Computed values

With HSE06, we obtain for Cd2ZnS2Se (space group R3) a calculated widest gap near the Fermi level of 1.936 eV and a calculated gap between filled and empty levels of 1.936 eV.

Calculations on a neutral Si-on-Hf antisite in HfSi2O6 (space group C2/c) (pure-element reservoirs, 36-atom supercell) with MACE-MPA-0 (machine-learned potential) yield a defect formation energy of 4.5 eV.

With optB88-vdW, we obtain for CuHfP2 (space group P4/nmm) a density of states within about 0.2 eV of the Fermi level of 0.307 states/eV per atom.

Calculations on an Ag atom occupying a Cu lattice site in Cu2CdGeSe2Te2 (space group Fmm2) (25% Ag substitution) with PBEsol yield a density of states within about 0.4 eV of the Fermi level of 0.149 states/eV per atom.

Calculations on a (11-20)-oriented surface of InGa4PAs4 (space group R3m) (4.0 Å thick layer) with r2SCAN yield a surface energy of 0.5 J/m².

Calculations on a free-standing 2D crystal of TaSn3SSe7 (space group Pm) (1-layer slab) with r2SCAN yield a work function of 5.4 eV.

With MACE-MPA-0+D3(BJ) (machine-learned potential), we obtain for a Be atom occupying an In lattice site (site 1 of 2) in 3R-InSe (on 1 of 14 sublattice sites) a substitution energy of 0.6 eV.

With MS0, we obtain for a neutral vacant Hg site in Mg3HgS4 (space group Cmmm) (32 atoms per supercell) (remark: doubtful: the moment doesn't fit the electron count, so bands are partly filled on this k-mesh) a net spin moment of the cell of 0.705 μB and a largest spin moment on one atom of 0.061 μB.

With HSE12s, we obtain for the (100) surface of Ta5Ga3 (space group I4/mcm) (10.2 Å film) a work function of 4.5 eV.

With BEEF-vdW, we obtain for a neutral vacant Si site in Ni5Si3 (space group P6_3/mcm) (32-atom simulation cell, Ni-rich chemical potentials) (remark: doubtful: it includes the strain energy of another functional's geometry) a defect formation energy of 0.0 eV.

With r2SCAN, we obtain for a (010)-oriented surface of HfNiP (space group Pnma) (5.5 Å thick layer) a work function of 4.1 eV.

With r²SCAN+rVV10, we obtain for a (100)-oriented surface of La3Ni2N3P2 (space group I4/mmm) (3.8 Å thick layer) a work function of 2.6 eV.